r2SCAN-D4//ωB97X-D3(BJ) predicts that the protolytic elimination of HF from IrH3F3 + H2 to form IrH4F2 in the gas phase (remark: the same calculation in ωB97M-V missed its lab check on transition metals' reaction enthalpies; a species has a lower, rearranged form; strong spin-orbit coupling is left out; a species is a high-lying quartet, not what would really form) has an enthalpy of reaction at 298 K of 4.6 kJ/mol.
one-shot HSE06 on r2SCAN+rVV10 orbitals and geometries gives a free-standing (010) film of 6 cation layers cut from polar orthorhombic (Pca21) Hf0.5Zr0.5O2 (polar axis c, Hf and Zr in alternate planes, 2×1 cell, bare, doped with 2 N for O and 1 O vacancy per 53 Å² cell, dopants in the second cation layer) (remark: not checked against measurements) a nitrogen doping energy ΔE for film + NH3 → doped film + H2O of 2.455 eV per N.
LC-ωPBE-D3(BJ)/SMD//B3LYP-D4 gives the aqueous cleavage of the Si-O bond of Si(OH)3-OSiH3 (a cluster model of SiO2) by H3PO4 (no further explicit waters, etchant at 1 mol/L, associative path) (remark: this method missed its lab check; the change with temperature is unreliable) a base-10 logarithm of the per-bond Eyring rate in s⁻¹ at 80 °C and an etchant concentration of 1 mol L⁻¹ of 0.2 and a base-10 logarithm of the per-bond Eyring rate in s⁻¹ at 160 °C and an etchant concentration of 1 mol L⁻¹ of 0.7.
r2SCAN predicts that a Te–vacancy defect pair (Te_{As}–v_{As}) in zinc-blende AlAs (F-43m) (charge 0, atom: Te with 4 Al at 2.67 to 3.10 Å, part of the defect) (remark: leaves out electrons in basins with no nucleus) has a ground-state Bader charge of Te of -1.35 e.